With PBEsol, we obtain for the band of the bend of OH bonded to Si (mixed with the Si-O stretch of OH bonded to Si; the lower in wavenumber of 2 such; one mode per cell) at the reacting site after the step O-Hf(C5H5)(OH)2* + H2O → O-Hf(OH)3* + CpH (earlier: HfCp(NMe2)3 binds at O-H and loses NMe2 as HNMe2, then H2O replaces the grafted group's NMe2 with OH, releasing HNMe2 (twice)) on α-cristobalite SiO2(101) with 4.9 single silanols per nm² (1.6 nm² cell) (remark: such values missed their lab check in r2SCAN+rVV10; the product may have lower forms) a harmonic wavenumber of 988 cm^-1. With r²SCAN, we obtain for Al on In's site near the interface of amorphous Al2O3 on amorphous In3GaZn2O8 (2.3 Å into the amorphous In3GaZn2O8 from interface 1, at a site bonded to 5 O, Fermi level at the VBM of amorphous In3GaZn2O8, against fcc Al and tetragonal In) (remark: one site in one model; not checked against measurements) a defect formation energy in charge state +2 of -3.69 eV, a defect formation energy in charge state +1 of -3.69 eV and a defect formation energy in charge state 0 of -3.55 eV. Calculations on a random distribution of Al on the Si sublattice of NiSi (nickel monosilicide) (Pnma, #62) (6% of Si sites, equivalent to 3.1 per 100 total lattice sites) with LDA on PBEsol geometries yield a Fermi-level DOS per atom of 0.25 states/(eV atom). Calculations on an O atom (bonded to 1 In and 3 Zn; 3.00 Å from the defect) at interstitial H (charge -1; as H on metal; nearest metals Zn at 1.6 Å, Zn at 1.6 Å, Zn at 2.6 Å, Zn at 2.7 Å and Zn at 2.9 Å) in In-Zn-O in the amorphous phase (In:Zn at. ratio 1:5) with r²SCAN (remark: such values missed their lab check; a learned potential made the glass; the structure isn't a minimum in HSE06; usually not the lowest form at this charge; includes a lasting rearrangement of the glass; the sign means little, as η is near 1) yield a C_Q(¹⁷O) of -0.83 MHz and a quadrupole asymmetry parameter η of 0.94. With HSE06 at r2SCAN's lattice, we obtain for the N_O–Va_Al pair in rhombohedral lanthanum aluminate (charge +1, C1 symmetry, local vibrational mode: the 2nd highest of 2, an asymmetric O-N-O stretch) (remark: its lab check passed, but had no case like this) a harmonic wavenumber of 979 cm^-1. With r²SCAN, we obtain for the Be_B–H_i pair in cubic boron arsenide (charge 0, Cs symmetry, local vibrational mode: the 3rd highest of 5) (remark: may lie within the host's longitudinal optical band) a fraction of the mode's kinetic energy localized on the defect's Be atom of 0.43, a fractional contribution of a nearby boron atom to the kinetic energy of the mode (greater of 2 such contributions) of 0.08, a fraction of the mode's kinetic energy on a nearby B atom (smaller contribution of 2 such atoms) of 0.08, a fraction of the mode's kinetic energy localized on the defect's H atom of 0.05 and a vibration angle of the defect's Be atom from a ⟨110⟩ direction of 0 °. Calculations on the aqueous cleavage of the Si-O bond of Si(OSi(OH)3)2F-OSi(OH)3 (a cluster model of SiO2) by OH⁻ (extra explicit waters: 3, etchant: 1 M, mechanism: associative) with PBE0-D3(BJ)/SMD//B3LYP-D4 (remark: this method missed its lab check; rough, as its top isn't a saddle) yield a log₁₀(k_TST/s⁻¹) per bond (25 °C, [etchant] = 1 M) of 1.5. Calculations on amorphous Si4O5N2 with one added Ge atom (Fermi energy at midgap) with r2SCAN+rVV10 on r2SCAN geometries (remark: not checked against measurements; a learned potential made the glass; no lower charge was tried) yield a thermodynamically stable charge state of 0.00 e. Calculations on an O atom (bonded to 1 In and 2 Ga; 2.95 Å from the defect) at an O vacancy with one H 3.9 Å away (charge -1; as H on metal; the missing O was bonded to 1 In, 2 Ga and 1 Zn; the metals nearest to the vacant site are Zn at 1.5 Å, Ga at 1.8 Å, Ga at 2.1 Å, Zn at 2.6 Å and In at 3.6 Å) in non-crystalline In–Ga–Zn oxide with [In]:[Ga]:[Zn] = 2:3:1 with r²SCAN (remark: not checked against measurements; a learned potential made the glass; metals trap two of the electrons, and in HSE06 such forms are almost never as stable as charge +1; without the cell's charged background, about 0.2 eV higher per unit of positive charge; with the core hole its sign may differ) yield a ΔEB(O 1s, initial state) with respect to the pristine-film O average of -0.06 eV and a change in the atom's initial-state O 1s binding energy on introducing the defect of -0.02 eV. With binary-encounter-Bethe (BEB) theory on G0W0 levels//ωB97X-D3(BJ), we obtain for gaseous PFBr (name: bromofluorophosphorus) (remark: this method missed its lab check) a maximum total electron-impact ionization cross section of 8.44 Å². With r2SCAN + transition-state theory, we obtain for interstitial H in amorphous In-Ga-Mg oxide (In:Ga:Mg = 1:1:1) (154-atom sample no. 5) (remark: a learned potential made the glass; the activation energy is too high, to judge by measurements on In-Ga-Zn oxides) a common logarithm of the defect's diffusion coefficient in cm² s⁻¹, charge state +1, 100 °C of -24.4, a common logarithm of the defect's diffusion coefficient in cm² s⁻¹, charge state +1, 200 °C of -19.2, a common logarithm of the defect's diffusion coefficient in cm² s⁻¹, charge state +1, 300 °C of -15.8 and a common logarithm of the defect's diffusion coefficient in cm² s⁻¹, charge state +1, 400 °C of -13.5. With r2SCAN+rVV10, we obtain for Al at the coincidence interface of Mo(110) with two sheets of graphene (substitutional solute, most open Mo site, 1.12 nm² of interface per solute atom, 16:22 commensurate surface cells, in-plane rotation 6.2°, graphene strained -0.1% and -2.6%) (remark: not checked against measurements; an idealized interface, with no sites tried inside the graphene) a segregation energy from substitutional solution in bulk molybdenum (negative when the solute is bound) of -0.69 eV.